{"formula": "the aqueous cleavage of the Ge-Ge bond of Ge(OH)F2-GeH3 (a cluster model of germanium) by HF2⁻", "case": "3 further explicit waters, etchant at 1 mol/L, associative path", "xc": "ωB97M-V/SMD//B3LYP-D4", "remark": "this method missed its lab check; no saddle was found, so a constrained structure stands in for it", "electronic energy of the Ge–F bond-forming first transition state with respect to the separated reactants [kJ/mol]": -34.8}
{"formula": "In–N bond cleavage in In(OH)₂(H₂O)-NHIn(OH)₂(H₂O) (a cluster model of InN) by H₃PO₄ in aqueous solution", "case": "3 additional explicit waters, etchant concentration 1 mol/L, via initial coordination of the entering group to the metal", "xc": "ωB97M-V/SMD//B3LYP-D4", "remark": "this method missed its lab check; includes the metal's uptake of water; the metal may hold too few waters; forms with a further bridge, which can be much lower, were left out", "electronic energy of the In–O bond-forming first transition state with respect to the separated reactants [kJ/mol]": -156.8, "electronic energy change from separated reactants to the intermediate in which the metal has gained a ligand other than water and the bond is still intact [kJ/mol]": -196.1, "electronic energy ΔEel of the second TS (H transfer with rupture of the In–N bond) referenced to the infinitely separated reactants [kJ/mol]": -119.7, "Eel(product complex) − Eel(separated reactants) [kJ/mol]": -201.5}
{"formula": "H₂PO₄⁻-induced Si–O bond scission in Si(OSiH₃)(CH₃)₂–OSiH₃ (low-k OSG cluster model) in aqueous solution", "case": "3 additional explicit H₂O, etchant at 1 mol L⁻¹, associative reaction path", "xc": "ωB97M-V/SMD//B3LYP-D4", "remark": "this method missed its lab check; no saddle was found, so a constrained structure stands in for it", "electronic energy of the Si–O bond-forming first transition state with respect to the separated reactants [kJ/mol]": 4.2}
{"formula": "reaction of SiF₃–NHSi(CH₃)₃ (model compound for SiCN) with HF and the H₃O⁺ ion that cleaves the Si–N linkage in water", "case": "3 extra explicit H2O, [preassociated etchant] = 1 M, associative mechanism", "xc": "ωB97M-V/SMD//B3LYP-D4", "remark": "this method missed its lab check; no saddle was found, so a constrained structure stands in for it", "electronic energy of TS1 (Si–F bond formation and H transfer) relative to the separated reactants [kJ/mol]": -19.9}
{"formula": "the aqueous cleavage of the Si-N bond of Si(NH2)F2-NHSiH3 (a cluster model of silicon nitride) by HF with H3PO4", "case": "3 further explicit waters, etchant at 1 mol/L, its parts already together, associative path", "xc": "ωB97M-V/SMD//B3LYP-D4", "remark": "this method missed its lab check; no saddle was found, so a constrained structure stands in for it", "electronic energy of TS1 (Si–O bond formation and H transfer) relative to the separated reactants [kJ/mol]": -14.1, "ΔE_elec of TS4 (Si–O cleavage) vs. separated reactants [kJ/mol]": -109.7}
{"formula": "the aqueous cleavage of the Si-H bond of SiH(SiH3)2-H (a cluster model of silicon) by HF", "case": "4 further explicit waters, etchant at 1 mol/L, associative path", "xc": "ωB97M-V/SMD//B3LYP-D4", "remark": "this method missed its lab check; no saddle was found, so a constrained structure stands in for it", "electronic energy of the Si–F bond-forming first transition state with respect to the separated reactants [kJ/mol]": 22.1}
{"formula": "the aqueous cleavage of the Si-Si bond of SiF-Si at a corner of a ten-atom cage cut from silicon and capped with H, as on a (111) face (a cluster model of silicon) by acid hydrolysis with H3O⁺", "case": "3 further explicit waters, etchant at 1 mol/L, associative path", "xc": "ωB97M-V/SMD//B3LYP-D4", "remark": "this method missed its lab check; probably too high, as the hydronium must stay beside the bond", "electronic energy of TS1 (Si–O bond formation and H transfer) relative to the separated reactants [kJ/mol]": 51.7, "Eel(INT1, adduct) − Eel(separated reactants) [kJ/mol]": 44.4, "electronic energy change from the isolated reactants to the second intermediate (bond cleaved, center bearing a new group) [kJ/mol]": 102.4, "ΔEel for separated reactants → TS3 (2 H transferred) [kJ/mol]": 105.3, "Eel(product complex) − Eel(separated reactants) [kJ/mol]": -87.0}
{"formula": "wet-etch step in which aqueous NH₂O⁻ breaks the SiHF-Si bond on a Si(100)-like edge of the H-capped Si10 cage", "case": "3 additional explicit H₂O, etchant at 1 mol L⁻¹, associative reaction path", "xc": "ωB97M-V/SMD//B3LYP-D4", "remark": "this method missed its lab check; no saddle was found, so a constrained structure stands in for it", "electronic energy of the Si–O bond-forming first transition state with respect to the separated reactants [kJ/mol]": -38.6}